Computed values

rhombohedral Ba<sub>3</sub>Au<sub>2</sub> [R-3], neutral carbon in an interstitial position, 30-atom cell, Ba-rich by DFT-PBEsol → defect formation energy 1.87 eV
rhombohedral Ga<sub>2</sub>ScInO<sub>6</sub> [R3] by DFT (r2SCAN) (remark: doubtful) → hole mass (harmonic mean over directions) 1.923 m_e
hexagonal CrSi<sub>2</sub>, (0001)-oriented surface, 4.2 Å film by LAK → largest spin moment on one atom 2.174 μB
L21 TiCo<sub>2</sub>Sn, (110)-oriented surface, 6.5 Å film by DFT-PBE → work function 4.32 eV
La2GaAlO6 [I4/m], Zr substituting for La, 1 in 8 by DFT-PBEsol → lattice constant a 5.347 Å, lattice constant c 7.744 Å, mean distance from the doped site to its 12 nearest neighbours 2.636 Å, change in volume per atom -1.261 %
3C-SiC [F-43m], (110) surface, 15.5 Å film, hydrogen-capped by DFT-PBE → electron affinity 3.37 eV
Rb4AgFeF8 [C2/m], neutral Rb vacancy (site 1 of 2), 28-atom cell by DFT-PBEsol (remark: not the ground state; doubtful: the moment doesn't fit the electron count, so bands are partly filled on this k-mesh) → net spin moment of the cell 9.59 μB, largest spin moment on one atom 3.802 μB
trigonal SnO<sub>2</sub> [P3<sub>2</sub>21], (0001)-oriented surface, 10.6 Å film by DFT-PBE → surface energy 0.47 J/m2